- ZrAl3ZnN5 [R3m]: r²SCAN+rVV10 energy of formation -1.44 eV per atom